| crystal | system | method | remark | result |
|---|---|---|---|---|
| SiO2 on a 4H-SiC(1-100) substrate | C vacancy (charge -2; 5.6 Å into the 4H-SiC from the interface; nearest its centre are Si at 1.2 Å, Si at 1.8 Å and Si at 1.8 Å) in a stack | PBEsol on HSE06 geometries | atoms' shifts narrowly missed their lab check; one small model of the interface | initial-state Si 2p binding-energy shift caused by the defect (one atom 1.2 Å from the defect's centre) -0.95 eV; initial-state Si 2p binding-energy shift caused by the defect (mean over 2 atoms 1.8 Å from the defect's centre) -1.33 eV; initial-state Si 2p binding-energy shift caused by the defect (one atom 1.9 Å from the defect's centre) -1.38 eV; initial-state C 1s binding-energy shift caused by the defect (mean over 2 atoms 2.9 Å from the defect's centre, the lower in value of 2 sorts there) -1.03 eV; initial-state C 1s binding-energy shift caused by the defect (one atom 2.9 Å from the defect's centre, the higher in value of 2 sorts there) -0.46 eV; initial-state C 1s binding-energy shift caused by the defect (one atom 3.0 Å from the defect's centre, the lower in value of 2 sorts there) -1.13 eV |
| Si3N4 on the polar faces of Al0.25Ga0.75N | N dangling bond (backed by two Si and one Ga) (charge 0; spin moment 1 μB; 1.1 Å into the amorphous Si3N4 from the interface at the metal face (0001) of Al0.25Ga0.75N; nearest its centre are N at 0.0 Å, Si at 1.8 Å and Si at 1.8 Å) in a stack | PBEsol on HSE06 geometries | atoms' shifts narrowly missed their lab check; one small model of the interface | initial-state Si 2p binding-energy shift caused by the defect (one atom 3.2 Å from the defect's centre) 0.09 eV |
| Si4O5N2-on-silicon system with (001) substrate orientation | N dangling bond (backed by two Si) with O in place of the N (charge 0; 3.6 Å into the amorphous Si4O5N2 from the interface; nearest its centre are O at 0.0 Å, Si at 1.6 Å and Si at 1.6 Å) in a stack | PBEsol on HSE06 geometries | atoms' shifts narrowly missed their lab check; one small model of the interface | initial-state Si 2p binding-energy shift caused by the defect (mean over 2 atoms 1.6 Å from the defect's centre) 0.29 eV; initial-state O 1s binding-energy shift caused by the defect (one atom 2.6 Å from the defect's centre, the lower in value of 2 sorts there) 0.04 eV; initial-state O 1s binding-energy shift caused by the defect (one atom 2.6 Å from the defect's centre, the higher in value of 2 sorts there) 0.10 eV; initial-state O 1s binding-energy shift caused by the defect (one atom 2.7 Å from the defect's centre) 0.09 eV; initial-state N 1s binding-energy shift caused by the defect (one atom 2.7 Å from the defect's centre) 0.11 eV; initial-state N 1s binding-energy shift caused by the defect (mean over 2 atoms 2.8 Å from the defect's centre) 0.10 eV |
| SiO2/Si0.75Ge0.25(110) strained to Si | Si dangling bond (backed by two O and one Si) with added Cl (charge 0; 1.8 Å into the amorphous SiO2 from the interface; nearest its centre are Cl at 1.0 Å, Si at 1.0 Å and O at 2.1 Å) in a stack | PBEsol on HSE06 geometries | atoms' shifts narrowly missed their lab check; one small model of the interface | initial-state Si 2p binding-energy shift caused by the defect (one atom 1.0 Å from the defect's centre) 0.61 eV; initial-state O 1s binding-energy shift caused by the defect (one atom 2.1 Å from the defect's centre) 0.08 eV; initial-state O 1s binding-energy shift caused by the defect (one atom 2.2 Å from the defect's centre) 0.17 eV; initial-state Si 2p binding-energy shift caused by the defect (one atom 2.7 Å from the defect's centre) 0.14 eV; initial-state Si 2p binding-energy shift caused by the defect (one atom 3.3 Å from the defect's centre) 0.03 eV; initial-state O 1s binding-energy shift caused by the defect (one atom 3.3 Å from the defect's centre) -0.07 eV |